Relaxed structures from a DFT study of these cases:
- tricarbonyl(trimethylenemethane)ruthenium adsorbed on a full inhibitor layer of (dimethylamino)trimethylsilane (bound by SiMe3(NMe2) → SiC5H14N* + H*; 2.7 per nm²) on bare CoSi2(111), ending in a Si-Co-Si trilayer
- the reaction Ru(tmm)(CO)3 → Ru(tmm)(CO)2* + CO* (Ru(tmm)(CO)3 = tricarbonyl(trimethylenemethane)ruthenium) at a full inhibitor layer of (dimethylamino)trimethylsilane (bound by SiMe3(NMe2) → SiC5H14N* + H*; 2.7 per nm²) on bare CoSi2(111), ending in a Si-Co-Si trilayer
- the reaction [C5H14NSi]* + Ru(tmm)(CO)3 → [C5H14NSi]Ru(tmm)(CO)2* + CO (Ru(tmm)(CO)3 = tricarbonyl(trimethylenemethane)ruthenium) at a full inhibitor layer of (dimethylamino)trimethylsilane (bound by SiMe3(NMe2) → SiC5H14N* + H*; 2.7 per nm²) on bare CoSi2(111), ending in a Si-Co-Si trilayer
- tricarbonyl(trimethylenemethane)ruthenium adsorbed on a full inhibitor layer of (dimethylamino)trimethylsilane (bound by SiMe3(NMe2) → SiC5H14N* + H*; 2.7 per nm²), less one molecule per cell, on bare CoSi2(111), ending in a Si-Co-Si trilayer
- the reaction Ru(tmm)(CO)3 → Ru(tmm)(CO)2* + CO* (Ru(tmm)(CO)3 = tricarbonyl(trimethylenemethane)ruthenium) at a full inhibitor layer of (dimethylamino)trimethylsilane (bound by SiMe3(NMe2) → SiC5H14N* + H*; 2.7 per nm²), less one molecule per cell, on bare CoSi2(111), ending in a Si-Co-Si trilayer
- the reaction [C5H14NSi]* + Ru(tmm)(CO)3 → [C5H14NSi]Ru(tmm)(CO)2* + CO (Ru(tmm)(CO)3 = tricarbonyl(trimethylenemethane)ruthenium) at a full inhibitor layer of (dimethylamino)trimethylsilane (bound by SiMe3(NMe2) → SiC5H14N* + H*; 2.7 per nm²), less one molecule per cell, on bare CoSi2(111), ending in a Si-Co-Si trilayer

They can include metastable forms and reference structures, such as a clean host or a free molecule. Learned potentials proposed many of the starting structures, and made any amorphous part.

A slab (C22Co27H51N3O3RuSi57), relaxed in r2SCAN+rVV10 with the first 27 atoms held:
164
Lattice="11.2586 0 0 -5.6293 9.7502 0 0 0 30" pbc="T T F"
Si 0 0 6
Si 3.753 0 6
Si 7.506 0 6
Si -1.876 3.25 6
Si 1.876 3.25 6
Si 5.629 3.25 6
Si -3.753 6.5 6
Si 0 6.5 6
Si 3.753 6.5 6
Co 0 2.167 6.766
Co 3.753 2.167 6.766
Co 7.506 2.167 6.766
Co -1.876 5.417 6.766
Co 1.876 5.417 6.766
Co 5.629 5.417 6.766
Co -3.753 8.667 6.766
Co 0 8.667 6.766
Co 3.753 8.667 6.766
Si 1.876 1.083 7.532
Si 5.629 1.083 7.532
Si 9.382 1.083 7.532
Si 0 4.333 7.532
Si 3.753 4.333 7.532
Si 7.506 4.333 7.532
Si -1.876 7.583 7.532
Si 1.876 7.583 7.532
Si 5.629 7.583 7.532
Si -0.002 2.169 9.033
Si 3.75 2.182 9.042
Si 7.518 2.165 9.038
Si -1.854 5.405 9.039
Si 1.882 5.414 9.045
Si -3.751 8.676 9.046
Si 0.015 8.666 9.045
Si 3.74 8.661 9.027
Si 5.628 5.426 9.05
Co 5.638 1.098 9.839
Co 9.385 1.066 9.824
Co 0.016 4.33 9.85
Co 7.523 4.333 9.834
Co -1.86 7.567 9.844
Co 1.874 7.574 9.848
Co 5.623 7.602 9.833
Co 1.88 1.101 9.856
Co 3.758 4.335 9.868
Si 3.765 0.004 10.52
Si 7.5 6.498 10.549
Si 0.006 0.015 10.638
Si -1.863 3.24 10.596
Si 5.633 3.259 10.602
Si 3.751 6.498 10.628
Si 1.882 9.742 10.617
Si 1.888 3.264 10.661
Si 0.015 6.481 10.654
Si 5.632 1.103 12.14
Si 9.367 1.095 12.088
Si 0.017 4.327 12.144
Si 7.537 4.322 12.128
Si -1.857 7.519 12.139
Si 1.854 7.536 12.144
Si 5.618 7.63 12.099
Si 1.889 1.127 12.156
Si 3.707 4.361 12.203
Co -3.761 6.513 12.813
Co -1.874 9.703 12.764
Co -1.854 3.252 12.876
Co 5.629 3.259 12.885
Co 3.767 6.546 12.943
Co 1.879 9.733 12.91
Co -0.007 0.038 12.959
Co 1.873 3.283 13.01
Co -0.014 6.45 13.022
Si 5.648 5.425 13.414
Si -3.775 8.674 13.437
Si 0.006 8.665 13.438
Si 7.522 2.157 13.532
Si -0.018 2.174 13.558
Si 3.765 8.716 13.553
Si 3.776 2.131 13.667
Si -1.94 5.377 13.737
Si 1.957 5.464 13.813
H 1.33 2.96 14.442
H 3.706 7.24 14.385
H -0.489 6.19 14.456
H 4.605 0.719 15.535
H 2.843 0.866 15.544
C 3.773 1.439 15.523
H 7.804 4.6 15.522
C -2.706 5.414 15.56
H -3.25 6.355 15.624
C 2.047 5.548 15.799
H 4.718 5.749 15.758
H -0.548 3.854 15.854
H 0.571 8.861 16.039
H 8.81 0.087 16.107
H 5.534 3.463 16.107
H 2.384 4.543 16.081
H 1.004 5.66 16.108
N 2.881 6.549 16.42
H 0.759 1.954 16.538
N 3.846 2.325 16.655
N -1.81 5.307 16.688
C 4.23 6.097 16.683
H 9.412 3.176 16.83
C -1.143 4.023 16.761
H 5.911 1.947 16.937
C 5.196 2.785 16.904
H -0.083 7.45 16.877
H 1.283 0.35 17.04
C 0.577 8.313 16.986
H 4.839 6.912 17.082
H 4.476 9.198 17.115
C 3.402 9.399 17.085
H -4.128 7.547 17.234
H -2.524 8.287 17.18
C 1.171 1.383 17.374
H 4.25 5.263 17.394
Si 2.34 7.891 17.406
H -0.463 3.989 17.615
H 8.816 0.416 17.836
C -3.188 7.659 17.781
H 0.163 8.977 17.75
H 5.253 3.311 17.858
Si 2.764 2.109 18.014
H 0.43 1.385 18.176
H 1.924 4.465 18.245
H 6.684 4.824 18.244
Si -2.411 6.009 18.18
H -3.412 8.199 18.705
H 3.947 0.091 18.928
C 2.437 3.738 18.876
C 7.532 4.905 18.928
H 7.902 3.895 19.122
H 3.357 4.202 19.24
H -0.455 7.133 19.229
C 2.546 7.438 19.218
C 3.501 1 19.336
H -1.027 2.534 19.422
H -0.3 5.387 19.371
C -1.013 6.213 19.405
H 3.592 7.207 19.44
O 6.824 1.174 19.486
H 1.951 6.568 19.503
H 10.371 0.056 19.579
H 1.811 3.545 19.753
H 4.276 1.528 19.896
H 7.161 5.309 19.875
H 2.254 8.269 19.865
H 2.724 0.704 20.048
C 7.603 1.241 20.325
H -1.416 6.257 20.421
C -0.857 2.578 20.491
C 10.537 0.17 20.643
H -0.671 3.563 20.902
C -0.302 1.437 21.155
H 5.185 9.022 21.181
Ru 8.943 1.369 21.674
C -0.265 1.533 22.581
C 8.142 2.833 22.61
C 2.643 9.702 22.774
H -0.066 2.496 23.034
H 0.031 0.664 23.155
O 7.698 3.734 23.158
O 2.273 8.826 23.41

A slab (C22Co27H51N3O3RuSi57), relaxed in r2SCAN+rVV10 with the first 27 atoms held:
164
Lattice="11.2586 0 0 -5.6293 9.7502 0 0 0 30" pbc="T T F"
Si 0 0 6
Si 3.753 0 6
Si 7.506 0 6
Si -1.876 3.25 6
Si 1.876 3.25 6
Si 5.629 3.25 6
Si -3.753 6.5 6
Si 0 6.5 6
Si 3.753 6.5 6
Co 0 2.167 6.766
Co 3.753 2.167 6.766
Co 7.506 2.167 6.766
Co -1.876 5.417 6.766
Co 1.876 5.417 6.766
Co 5.629 5.417 6.766
Co -3.753 8.667 6.766
Co 0 8.667 6.766
Co 3.753 8.667 6.766
Si 1.876 1.083 7.532
Si 5.629 1.083 7.532
Si 9.382 1.083 7.532
Si 0 4.333 7.532
Si 3.753 4.333 7.532
Si 7.506 4.333 7.532
Si -1.876 7.583 7.532
Si 1.876 7.583 7.532
Si 5.629 7.583 7.532
Si -0.003 2.17 9.034
Si 3.75 2.182 9.042
Si 7.519 2.165 9.039
Si -1.854 5.404 9.04
Si 1.882 5.414 9.045
Si -3.753 8.676 9.046
Si 0.016 8.665 9.046
Si 3.74 8.661 9.027
Si 5.627 5.427 9.05
Co 5.638 1.098 9.839
Co 9.386 1.066 9.824
Co 0.015 4.33 9.849
Co 7.523 4.333 9.833
Co -1.861 7.568 9.844
Co 1.874 7.573 9.848
Co 5.622 7.602 9.832
Co 1.879 1.101 9.857
Co 3.757 4.336 9.869
Si 3.765 0.003 10.515
Si 7.498 6.498 10.548
Si 0.005 0.015 10.64
Si -1.863 3.24 10.596
Si 5.633 3.259 10.597
Si 3.75 6.499 10.629
Si 1.883 9.742 10.617
Si 1.886 3.265 10.662
Si 0.015 6.481 10.653
Si 5.635 1.102 12.14
Si 9.367 1.094 12.088
Si 0.014 4.327 12.144
Si 7.538 4.321 12.129
Si -1.857 7.517 12.14
Si 1.855 7.535 12.144
Si 5.617 7.629 12.099
Si 1.888 1.13 12.159
Si 3.704 4.36 12.204
Co -3.761 6.513 12.814
Co -1.874 9.704 12.757
Co -1.854 3.25 12.878
Co 5.63 3.258 12.878
Co 3.767 6.546 12.944
Co 1.88 9.731 12.911
Co -0.007 0.036 12.961
Co 1.867 3.287 13.013
Co -0.013 6.449 13.022
Si 5.646 5.424 13.41
Si -3.774 8.675 13.435
Si 0.006 8.665 13.433
Si 7.522 2.156 13.534
Si -0.019 2.173 13.562
Si 3.765 8.714 13.555
Si 3.773 2.134 13.662
Si -1.941 5.376 13.737
Si 1.957 5.466 13.818
H 1.324 2.968 14.446
H 3.709 7.237 14.386
H -0.488 6.188 14.456
H 4.586 0.718 15.532
H 2.826 0.88 15.531
C 3.761 1.446 15.516
H 7.808 4.596 15.523
C -2.709 5.415 15.559
H -3.259 6.352 15.621
C 2.045 5.563 15.802
H 4.706 5.717 15.769
H -0.543 3.866 15.859
H 0.603 8.909 16.034
H 8.863 0.098 16.126
H 5.513 3.474 16.09
H 2.377 4.558 16.093
H 1.004 5.682 16.112
N 2.885 6.566 16.413
H 0.721 1.957 16.584
N 3.834 2.33 16.65
N -1.811 5.317 16.687
C 4.231 6.105 16.683
H 9.417 3.186 16.834
C -1.14 4.035 16.764
H -0.073 7.491 16.845
H 5.903 1.965 16.926
C 5.183 2.798 16.892
H 1.289 0.348 17.016
H 4.854 6.926 17.047
C 0.593 8.348 16.973
C 3.427 9.406 17.108
H -4.13 7.557 17.223
H -2.526 8.297 17.163
H 4.498 9.198 17.166
C 1.167 1.367 17.388
H 4.245 5.297 17.424
Si 2.348 7.906 17.405
H -0.462 4.005 17.62
H 0.175 9.005 17.742
H 5.24 3.329 17.843
C -3.189 7.672 17.768
H 8.827 0.421 17.856
Si 2.761 2.105 18.014
H 0.45 1.326 18.21
H 1.907 4.453 18.245
H 6.7 4.816 18.249
Si -2.408 6.026 18.176
H -3.412 8.217 18.689
H 3.96 0.094 18.927
C 2.423 3.73 18.877
C 7.542 4.923 18.937
H 7.925 3.923 19.157
H 3.339 4.201 19.244
H -0.44 7.156 19.196
C 2.539 7.435 19.214
C 3.511 1.001 19.333
H -1.045 2.496 19.39
H -0.297 5.413 19.371
C -1.005 6.244 19.392
H 3.585 7.211 19.442
O 6.808 1.167 19.468
H 1.952 6.554 19.477
H 10.308 0.033 19.688
H 1.796 3.532 19.753
H 4.285 1.535 19.889
H 7.159 5.343 19.872
H 2.231 8.252 19.871
H 2.74 0.702 20.051
C 7.562 1.283 20.322
H -1.402 6.312 20.408
C -0.889 2.597 20.458
C 10.461 0.201 20.746
H -0.694 3.6 20.816
C -0.361 1.487 21.193
H 5.088 9.079 21.335
Ru 8.876 1.484 21.688
C 8.091 3.022 22.513
C -0.342 1.664 22.612
C 8.173 0.161 22.884
H -0.13 2.648 23.012
O 7.657 3.97 22.984
H -0.069 0.824 23.239
O 2.156 9.105 23.596

A slab (C22Co27H51N3O3RuSi57), relaxed in r2SCAN+rVV10 with the first 27 atoms held:
164
Lattice="11.2586 0 0 -5.6293 9.7502 0 0 0 30" pbc="T T F"
Si 0 0 6
Si 3.753 0 6
Si 7.506 0 6
Si -1.876 3.25 6
Si 1.876 3.25 6
Si 5.629 3.25 6
Si -3.753 6.5 6
Si 0 6.5 6
Si 3.753 6.5 6
Co 0 2.167 6.766
Co 3.753 2.167 6.766
Co 7.506 2.167 6.766
Co -1.876 5.417 6.766
Co 1.876 5.417 6.766
Co 5.629 5.417 6.766
Co -3.753 8.667 6.766
Co 0 8.667 6.766
Co 3.753 8.667 6.766
Si 1.876 1.083 7.532
Si 5.629 1.083 7.532
Si 9.382 1.083 7.532
Si 0 4.333 7.532
Si 3.753 4.333 7.532
Si 7.506 4.333 7.532
Si -1.876 7.583 7.532
Si 1.876 7.583 7.532
Si 5.629 7.583 7.532
Si 0.019 2.165 9.032
Si 3.727 2.166 9.038
Si -1.858 5.45 9.041
Si 1.875 5.394 9.038
Si 3.759 8.643 9.027
Si -3.752 8.676 9.018
Si -0.016 8.668 9.029
Si 7.509 2.16 9.051
Si 5.646 5.441 9.05
Co 9.409 1.057 9.848
Co 0.003 4.336 9.84
Co 3.761 4.334 9.833
Co 7.538 4.335 9.827
Co 1.865 7.552 9.815
Co 5.639 7.608 9.849
Co 1.878 1.068 9.884
Co 5.601 1.085 9.883
Co -1.876 7.627 9.871
Si 5.633 3.271 10.542
Si 1.884 9.723 10.45
Si -1.853 3.243 10.574
Si 1.882 3.255 10.607
Si -3.747 6.504 10.59
Si -0.023 6.488 10.617
Si 3.753 6.504 10.586
Si 3.734 0.015 10.686
Si -5.614 9.746 10.665
Si 9.392 1.048 12.119
Si 0.031 4.36 12.13
Si 3.729 4.388 12.15
Si 7.573 4.351 12.107
Si 1.775 7.502 12.079
Si -1.912 7.63 12.138
Si 5.634 7.606 12.108
Si 1.881 1.059 12.164
Si 5.484 1.136 12.198
Co 1.789 9.741 12.683
Co 5.642 3.317 12.813
Co -1.811 3.212 12.862
Co 1.935 3.263 12.917
Co -3.709 6.49 12.881
Co 3.72 6.566 12.902
Co -0.099 6.488 12.972
Co 5.588 9.73 13.149
Co 3.705 0.073 13.272
Si 7.474 2.16 13.305
Si 5.648 5.481 13.389
Si 0.007 8.663 13.418
Si 0.086 2.204 13.485
Si 3.561 8.687 13.478
Si -3.806 8.535 13.647
Si 1.888 5.444 13.704
Si 3.842 2.413 13.891
Si -2.01 5.271 13.867
H 1.46 3.064 14.338
H 3.516 7.07 14.308
H -0.666 6.132 14.392
C 4.898 9.533 14.89
C -2.274 9.644 14.963
H 9.593 2.354 15.244
O 3.704 9.215 15.212
H 7.593 4.406 15.34
H 5.472 4.678 15.591
Ru 0.949 0.022 15.664
C -2.704 4.748 15.739
C 1.748 5.474 15.667
H 1.197 9.678 15.667
H 7.975 2.177 15.885
C 4.05 2.412 15.895
H 0.718 5.168 15.862
H -1.046 7.479 15.924
H 4.881 1.692 15.97
H 2.405 4.662 16.004
H 4.148 6.493 15.985
C 0.709 1.865 16.128
O -2.344 9.546 16.146
H 3.14 1.912 16.21
C 9.005 2.452 16.178
H -2.845 5.706 16.227
H 5.934 7.183 16.269
H -3.534 7.283 16.336
N 2.092 6.69 16.352
C -4.468 7.79 16.55
H 6.342 3.496 16.568
C 5.49 4.192 16.581
O 0.585 2.847 16.727
N -2.173 3.793 16.662
C 1.164 9.524 16.748
N 4.245 3.513 16.818
C 3.467 6.71 16.811
H 9.37 1.727 16.9
C -0.724 7.173 16.917
H -0.816 6.093 16.977
H 5.924 0.302 17.142
H 7.687 0.229 17.176
Si 1.012 7.736 17.238
H 3.725 7.691 17.205
H 5.681 4.965 17.324
H 4.728 9.309 17.506
H 3.644 5.964 17.585
H -1.407 7.632 17.633
C -5.487 9.576 17.667
C -4.547 8.469 17.859
H 0.246 0.649 18.368
H 2.418 1.25 18.361
Si -2.025 4.005 18.426
H 0.387 4.744 18.363
H 7.454 5.787 18.434
H 6.371 2.149 18.514
Si 4.049 3.119 18.546
H 1.59 2.753 18.823
H 8.397 1.666 18.946
C 2.503 2.173 18.936
C -3.71 8.378 18.911
C -0.456 4.821 19.05
H -2.923 7.641 18.966
H 5.18 0.972 19.056
C 5.469 2.024 19.112
C 7.768 4.959 19.069
C 1.454 7.731 19.064
H 10.148 1.798 19.152
H 6.917 4.289 19.191
H 2.428 8.202 19.226
C 9.203 2.331 19.256
H -0.614 5.873 19.281
H 4.836 5.376 19.427
H 3.078 5.201 19.495
H 1.48 6.741 19.516
C 4.025 4.667 19.597
H 0.717 8.328 19.613
H -3.808 9.061 19.746
H 2.59 1.88 19.988
H -0.171 4.321 19.981
H 7.999 5.378 20.053
H 5.73 2.236 20.152
H 9.065 2.53 20.324
H 4.097 4.338 20.638

A slab (C17Co27H36N2O3RuSi56), relaxed in r2SCAN+rVV10 with the first 27 atoms held:
142
Lattice="11.2586 0 0 -5.6293 9.7502 0 0 0 27.5" pbc="T T F"
Si 0 0 6
Si 3.753 0 6
Si 7.506 0 6
Si -1.876 3.25 6
Si 1.876 3.25 6
Si 5.629 3.25 6
Si -3.753 6.5 6
Si 0 6.5 6
Si 3.753 6.5 6
Co 0 2.167 6.766
Co 3.753 2.167 6.766
Co 7.506 2.167 6.766
Co -1.876 5.417 6.766
Co 1.876 5.417 6.766
Co 5.629 5.417 6.766
Co -3.753 8.667 6.766
Co 0 8.667 6.766
Co 3.753 8.667 6.766
Si 1.876 1.083 7.532
Si 5.629 1.083 7.532
Si 9.382 1.083 7.532
Si 0 4.333 7.532
Si 3.753 4.333 7.532
Si 7.506 4.333 7.532
Si -1.876 7.583 7.532
Si 1.876 7.583 7.532
Si 5.629 7.583 7.532
Si -0.01 2.17 9.031
Si 3.752 2.183 9.043
Si 7.516 2.172 9.036
Si -1.872 5.392 9.035
Si 1.883 5.409 9.046
Si 5.633 5.419 9.045
Si -3.767 8.669 9.041
Si 0.014 8.661 9.047
Si 3.756 8.67 9.032
Co 1.866 1.096 9.841
Co 5.639 1.09 9.85
Co 9.382 1.082 9.841
Co 0.006 4.325 9.847
Co 7.516 4.326 9.842
Co -1.877 7.562 9.829
Co 5.626 7.591 9.84
Co 3.76 4.335 9.868
Co 1.888 7.579 9.857
Si -1.879 9.748 10.49
Si 0 0.006 10.646
Si 7.516 0 10.628
Si -1.87 3.246 10.646
Si 1.886 3.262 10.645
Si 5.63 3.258 10.626
Si 0.01 6.488 10.58
Si 3.761 6.492 10.648
Si 7.494 6.49 10.612
Si 1.873 1.119 12.138
Si 9.375 1.103 12.109
Si 0.004 4.323 12.138
Si 7.513 4.315 12.125
Si -1.883 7.536 12.111
Si 5.633 7.604 12.114
Si 5.642 1.106 12.158
Si 3.724 4.349 12.2
Si 1.906 7.562 12.152
Co -1.884 9.718 12.725
Co 5.619 3.249 12.922
Co 0.005 6.482 12.864
Co 7.501 6.497 12.915
Co 1.896 9.744 12.935
Co 0.002 0.028 12.96
Co -1.864 3.246 12.96
Co 1.857 3.27 12.978
Co 3.788 6.524 12.98
Si -0.009 8.668 13.401
Si -1.903 5.411 13.546
Si 5.669 5.402 13.525
Si -3.763 8.661 13.468
Si -0.017 2.167 13.591
Si 7.502 2.177 13.584
Si 3.784 8.704 13.576
Si 3.747 2.128 13.653
Si 1.919 5.45 13.713
H 1.325 2.963 14.419
H 3.743 7.222 14.406
H 2.642 0.866 15.431
C 3.568 1.446 15.494
H 4.397 0.732 15.621
C 1.617 5.667 15.699
H 0.566 5.931 15.787
H 4.202 5.574 15.878
H 1.752 4.63 16.039
H -0.185 8.27 16.046
H 5.284 3.404 16.143
H 8.18 0.175 16.187
H 7.951 3.873 16.277
N 2.436 6.581 16.42
H 0.691 0.726 16.539
H -1.242 5.125 16.541
H 0.275 2.442 16.61
N 3.503 2.378 16.593
C 3.761 6.078 16.745
O -4.101 7.61 16.789
C 4.828 2.829 16.961
H 4.428 6.898 17.022
C 0.044 8.196 17.113
H 3.922 9.245 17.058
C 2.848 9.442 17.121
C 0.695 1.609 17.182
H 5.497 1.974 17.155
C 7.997 3.629 17.332
Si 1.853 7.893 17.436
C -3.721 6.778 17.478
H -0.599 7.426 17.544
C -1.216 4.859 17.591
H 3.73 5.357 17.569
H -0.234 9.149 17.571
H 7.295 2.887 17.687
H 8.328 0.409 17.935
Si 2.371 2.011 17.888
H 4.801 3.458 17.85
H 0.005 1.411 18.009
C -2.02 3.761 18.021
H -0.302 5.084 18.128
H -2.542 9.414 18.238
H 1.879 4.375 18.461
Ru -3.09 5.425 18.677
C 2.978 0.541 18.88
C 2.228 3.498 19.01
C 2.077 7.411 19.234
H 3.946 0.733 19.35
C 9.179 3.567 19.436
H 3.161 3.763 19.51
H 1.492 6.526 19.495
H 3.121 7.2 19.479
C 6.504 5.206 19.583
H 2.274 0.284 19.676
H 8.495 2.826 19.833
H 1.493 3.281 19.791
C -2.267 6.633 19.913
H 1.745 8.226 19.884
H -1.194 3.766 20.027
O 5.497 5.044 20.108
O -1.727 7.324 20.647

A slab (C17Co27H36N2O3RuSi56), relaxed in r2SCAN+rVV10 with the first 27 atoms held:
142
Lattice="11.2586 0 0 -5.6293 9.7502 0 0 0 27.5" pbc="T T F"
Si 0 0 6
Si 3.753 0 6
Si 7.506 0 6
Si -1.876 3.25 6
Si 1.876 3.25 6
Si 5.629 3.25 6
Si -3.753 6.5 6
Si 0 6.5 6
Si 3.753 6.5 6
Co 0 2.167 6.766
Co 3.753 2.167 6.766
Co 7.506 2.167 6.766
Co -1.876 5.417 6.766
Co 1.876 5.417 6.766
Co 5.629 5.417 6.766
Co -3.753 8.667 6.766
Co 0 8.667 6.766
Co 3.753 8.667 6.766
Si 1.876 1.083 7.532
Si 5.629 1.083 7.532
Si 9.382 1.083 7.532
Si 0 4.333 7.532
Si 3.753 4.333 7.532
Si 7.506 4.333 7.532
Si -1.876 7.583 7.532
Si 1.876 7.583 7.532
Si 5.629 7.583 7.532
Si -0.01 2.169 9.03
Si 3.752 2.181 9.043
Si 7.518 2.171 9.036
Si -1.872 5.392 9.034
Si 1.882 5.409 9.046
Si 5.634 5.419 9.045
Si -3.765 8.67 9.04
Si 0.013 8.66 9.045
Si 3.756 8.67 9.031
Co 1.866 1.097 9.841
Co 5.64 1.089 9.849
Co 9.383 1.082 9.842
Co 0.005 4.325 9.847
Co 7.517 4.325 9.842
Co -1.877 7.562 9.829
Co 5.627 7.592 9.84
Co 3.76 4.334 9.867
Co 1.888 7.579 9.857
Si -1.879 9.749 10.493
Si 0.001 0.007 10.648
Si -1.871 3.246 10.647
Si 1.885 3.262 10.645
Si 5.63 3.257 10.624
Si 0.011 6.488 10.582
Si 3.761 6.492 10.645
Si 7.494 6.49 10.612
Si 1.887 9.749 10.63
Si 1.876 1.119 12.138
Si 9.375 1.102 12.109
Si 0.001 4.322 12.137
Si 7.515 4.314 12.125
Si -1.882 7.535 12.111
Si 5.635 7.605 12.113
Si 5.642 1.103 12.158
Si 3.724 4.349 12.201
Si 1.905 7.561 12.151
Co -1.882 9.715 12.727
Co 5.62 3.248 12.917
Co 0.006 6.479 12.866
Co 7.501 6.497 12.915
Co 1.896 9.744 12.935
Co 0.003 0.028 12.962
Co -1.866 3.246 12.962
Co 1.856 3.272 12.978
Co 3.79 6.525 12.976
Si -0.008 8.665 13.407
Si 5.669 5.401 13.523
Si -3.763 8.662 13.467
Si -0.017 2.166 13.593
Si 7.501 2.176 13.587
Si -1.904 5.412 13.552
Si 3.784 8.704 13.575
Si 3.748 2.128 13.651
Si 1.925 5.452 13.716
H 1.323 2.968 14.419
H 3.747 7.219 14.402
H 2.637 0.882 15.434
C 3.572 1.449 15.492
H 4.39 0.722 15.616
C 1.647 5.659 15.706
H 0.594 5.915 15.807
H 4.236 5.58 15.866
H 1.794 4.622 16.043
H 5.311 3.397 16.127
H -0.115 8.4 16.053
H 8.227 0.166 16.205
H 7.938 3.798 16.358
N 2.468 6.579 16.419
H -1.223 5.02 16.534
H 0.713 0.727 16.579
H 0.309 2.447 16.622
N 3.527 2.381 16.592
C 3.797 6.081 16.735
O -4.034 7.577 16.776
C 4.86 2.82 16.945
H 4.462 6.905 17.009
H 5.526 1.959 17.126
C 0.078 8.191 17.109
H 3.956 9.237 17.098
C 2.881 9.432 17.144
C 0.725 1.622 17.206
C 8.003 3.592 17.421
H -0.565 7.363 17.415
Si 1.882 7.883 17.443
C -3.653 6.756 17.477
C -1.182 4.791 17.593
H 3.777 5.359 17.559
H -0.232 9.072 17.679
H 7.294 2.879 17.818
H 4.849 3.446 17.838
Si 2.408 2.019 17.899
H 8.347 0.398 17.955
H 0.037 1.442 18.039
C -1.996 3.723 18.077
H -0.253 5.018 18.103
H -2.526 9.415 18.245
H 1.95 4.39 18.474
Ru -3.022 5.426 18.701
C 3.011 0.545 18.886
C 2.287 3.507 19.021
C 2.093 7.386 19.239
H 3.986 0.727 19.347
C -2.027 3.578 19.499
H 3.227 3.759 19.516
H 1.503 6.502 19.49
H 3.135 7.168 19.49
C 6.579 5.255 19.634
H 2.313 0.296 19.69
H 1.554 3.303 19.807
H 8.543 2.865 19.937
C -2.146 6.652 19.882
H 1.76 8.197 19.893
H -1.126 3.781 20.064
O 5.573 5.115 20.166
O -1.57 7.352 20.58

A slab (C10Co27H30N2Si56), relaxed in r2SCAN+rVV10 with the first 27 atoms held:
125
Lattice="11.2586 0 0 -5.6293 9.7502 0 0 0 27.5" pbc="T T F"
Si 0 0 6
Si 3.753 0 6
Si 7.506 0 6
Si -1.876 3.25 6
Si 1.876 3.25 6
Si 5.629 3.25 6
Si -3.753 6.5 6
Si 0 6.5 6
Si 3.753 6.5 6
Co 0 2.167 6.766
Co 3.753 2.167 6.766
Co 7.506 2.167 6.766
Co -1.876 5.417 6.766
Co 1.876 5.417 6.766
Co 5.629 5.417 6.766
Co -3.753 8.667 6.766
Co 0 8.667 6.766
Co 3.753 8.667 6.766
Si 1.876 1.083 7.532
Si 5.629 1.083 7.532
Si 9.382 1.083 7.532
Si 0 4.333 7.532
Si 3.753 4.333 7.532
Si 7.506 4.333 7.532
Si -1.876 7.583 7.532
Si 1.876 7.583 7.532
Si 5.629 7.583 7.532
Si 0 2.168 9.03
Si 3.744 2.173 9.049
Si 7.518 2.174 9.041
Si -1.865 5.41 9.034
Si 1.882 5.413 9.047
Si 5.632 5.424 9.044
Si -3.77 8.662 9.043
Si 0.005 8.657 9.05
Si 3.756 8.665 9.033
Co 1.868 1.081 9.84
Co 5.632 1.084 9.846
Co 9.389 1.084 9.829
Co 0.008 4.33 9.838
Co 7.525 4.344 9.832
Co -1.884 7.572 9.833
Co 3.758 4.338 9.867
Co 1.887 7.575 9.859
Co 5.617 7.58 9.85
Si -1.868 3.248 10.62
Si 1.884 3.252 10.618
Si 5.639 3.259 10.563
Si 0.002 6.493 10.578
Si 7.496 6.502 10.631
Si -1.882 9.747 10.567
Si 1.888 9.746 10.614
Si 5.627 9.745 10.64
Si 3.752 6.488 10.671
Si 1.868 1.077 12.133
Si 9.374 1.09 12.089
Si 0.011 4.332 12.132
Si 7.527 4.342 12.112
Si -1.898 7.573 12.119
Si 5.619 7.589 12.13
Si 5.636 1.083 12.159
Si 3.708 4.332 12.214
Si 1.896 7.563 12.164
Co 5.644 3.256 12.824
Co -1.888 9.74 12.843
Co 11.243 -0.001 12.948
Co 1.853 3.232 12.924
Co -1.86 3.252 12.922
Co -0.014 6.5 12.857
Co 7.496 6.51 12.942
Co 1.894 9.741 12.909
Co 3.756 6.502 13.019
Si 7.519 2.174 13.511
Si -1.891 5.414 13.526
Si 5.661 5.397 13.522
Si -3.763 8.68 13.541
Si -0.013 8.675 13.475
Si -0.037 2.136 13.553
Si 3.762 8.701 13.595
Si 3.792 2.131 13.66
Si 1.827 5.421 13.717
H 1.259 2.863 14.343
H 3.778 7.197 14.445
C 3.708 2.371 15.619
H 1.423 8.011 15.618
H 6.184 1.182 15.692
C 1.743 5.246 15.733
H 2.628 2.403 15.779
H 4.087 3.399 15.752
H 1.362 4.237 15.878
H 2.818 5.251 15.973
H -1.033 3.739 16.169
H -2.424 6.44 16.203
N 1.026 6.156 16.544
N 4.292 1.455 16.557
C 5.734 1.527 16.631
C 1.552 7.497 16.584
H -1.474 7.853 16.62
H 1.137 0.922 16.709
H 6.097 2.552 16.808
H 2.625 7.501 16.818
H -3.706 9.111 16.905
C -1.82 6.886 16.998
C -0.841 3.976 17.219
H 1.036 8.095 17.339
C 1.718 0.31 17.405
H 6.108 0.884 17.428
Si -0.399 5.767 17.48
H -0.073 3.295 17.593
H -1.763 3.759 17.767
H -2.481 7.076 17.849
Si 3.295 1.142 17.959
H 2.367 3.453 18.142
H 1.075 0.107 18.266
H -0.957 8.939 18.664
C 2.861 2.752 18.822
C 4.249 0.068 19.151
H 3.758 3.246 19.204
C 0.016 6.044 19.287
H 0.347 7.065 19.487
H 5.06 0.617 19.635
H 0.813 5.367 19.604
H 2.188 2.585 19.667
H -0.858 5.858 19.917
H -2.049 9.462 19.94
